{"formula": "TiCrSi2", "sg": "Pbam", "xc": "DFT-r2SCAN", "distance between the nearest chromium and silicon atoms [Å]": 2.32, "nearest-neighbour spacing d(Cr–Cr) [Å]": 2.42, "distance between the nearest titanium and silicon atoms [Å]": 2.59}
{"formula": "CeClF2", "sg": "Cmcm", "xc": "r²SCAN+U", "distance between the nearest cerium and fluorine atoms [Å]": 2.43, "distance between the nearest cerium and chlorine atoms [Å]": 2.88}
{"formula": "SrCaZn2Ge2", "sg": "P-3m1", "xc": "DFT-r2SCAN", "distance between the nearest zinc and germanium atoms [Å]": 2.48, "distance between the nearest calcium and zinc atoms [Å]": 3.19, "distance between the nearest strontium and germanium atoms [Å]": 3.35}
{"formula": "MgPd4In", "sg": "Cmmm", "xc": "DFT-r2SCAN", "distance between the nearest magnesium and palladium atoms [Å]": 2.72, "distance between the nearest palladium and indium atoms [Å]": 2.72}
{"formula": "Ag4Zn2Al", "sg": "Cmmm", "xc": "DFT-r2SCAN", "distance between the nearest silver and aluminum atoms [Å]": 2.70, "distance between the nearest silver and zinc atoms [Å]": 2.71}
{"formula": "YbPuRu2", "sg": "R-3m", "xc": "DFT-r2SCAN", "distance between the nearest plutonium and ruthenium atoms [Å]": 2.40, "distance between the nearest ytterbium and ruthenium atoms [Å]": 2.95}
{"formula": "C13H15N2O5PS", "sg": "P-1", "xc": "r²SCAN+rVV10", "distance between the nearest hydrogen and nitrogen atoms [Å]": 1.02, "distance between the nearest carbon and hydrogen atoms [Å]": 1.08, "distance between the nearest carbon and oxygen atoms [Å]": 1.23, "nearest-neighbour spacing d(C–C) [Å]": 1.36, "nearest-neighbour spacing d(N–N) [Å]": 1.38, "distance between the nearest phosphorus and oxygen atoms [Å]": 1.59}
{"formula": "RbNaRuO4", "sg": "P21/m", "xc": "DFT-r2SCAN", "distance between the nearest ruthenium and oxygen atoms [Å]": 1.75, "distance between the nearest sodium and oxygen atoms [Å]": 2.36, "distance between the nearest rubidium and oxygen atoms [Å]": 2.78}
{"formula": "Zr4PdZn", "sg": "P4/mmm", "xc": "DFT-r2SCAN", "distance between the nearest zirconium and palladium atoms [Å]": 2.91, "distance between the nearest zirconium and zinc atoms [Å]": 2.91}
{"formula": "SrNi2Cu", "sg": "R3m", "xc": "DFT-r2SCAN", "nearest-neighbour spacing d(Ni–Ni) [Å]": 2.36, "distance between the nearest nickel and copper atoms [Å]": 2.39, "distance between the nearest strontium and nickel atoms [Å]": 2.88}
{"formula": "La2CuGe", "sg": "P21/m", "xc": "DFT-r2SCAN", "distance between the nearest copper and germanium atoms [Å]": 2.60, "distance between the nearest lanthanum and copper atoms [Å]": 3.11}
{"formula": "Sr2MgIn3Al4", "sg": "P-4m2", "xc": "DFT-r2SCAN", "distance between the nearest indium and aluminum atoms [Å]": 2.69, "distance between the nearest magnesium and aluminum atoms [Å]": 2.82, "distance between the nearest strontium and indium atoms [Å]": 3.51}